Computed values

r2SCAN+rVV10//rev-vdW-DF2 predicts that conversion of the ring species cyclo[CH2CH2CH2CH2CH2CH]* to cyclo[CH2CH2CH2CH2CHCH]* with release of H* onto Al/Ru-terminated RuAl(110) (remark: not checked against measurements; the slab's lower magnetic state isn't used) has a reaction energy (each species adsorbed separately) of -0.50 eV.
r2SCAN-D4/SMD//B3LYP-D4 predicts that the aqueous-phase reaction Si(CF3)(OH)2-OSiH3 + HF breaking the Si-O bond (cluster model of a low-k film or silane monolayer) (3 additional explicit water molecules, 1 M etchant, associative mechanism) (remark: this method missed its lab check; the change with temperature is unreliable) has a log10 of the Eyring rate per bond in s⁻¹ (80 °C, 1 mol/L of etchant) of 7.6.
harmonic transition-state theory on RPBE//rev-vdW-DF2 predicts that the reaction Ni(Me-amd)2* + H* → Ni(Me-amd)* + HMe-amd* on Al-terminated NiAl(100) (HMe-amd: N,N'-dimethylacetamidine, Me-amd: N,N'-dimethylacetamidinate) (remark: a lower path, on which other bonds change too, may exist; the barrier may be far too high, as the path may not begin at the reactant's lowest pose) has a log10 of the forward rate constant in s⁻¹ (200 °C, per site at unit coverages) of -4.1, a log10 of the forward rate constant in s⁻¹ (300 °C, per site at unit coverages) of -1.1, a log10 of the forward rate constant in s⁻¹ (400 °C, per site at unit coverages) of 0.9 and a log10 of the backward rate constant in s⁻¹ (300 °C, per site at unit coverages) of -5.1.
DFT (r2SCAN) gives a Ga atom (bonded to 4 O; to 5 O without the defect; 2.84 Å from the defect) at an O vacancy holding one H (charge +1; as H on metal; the missing O was bonded to 1 In and 2 Ga; nearest metals Ga at 1.8 Å, In at 1.9 Å, Ga at 2.8 Å, Ga at 3.3 Å and Ga at 3.4 Å) in amorphous In-Ga-Zn-O (In:Ga:Zn = 2:3:1) (remark: such values missed their lab check; a learned potential made the glass) a quadrupole coupling C_Q of ⁷¹Ga of -26.7 MHz and a field-gradient asymmetry η of 0.63.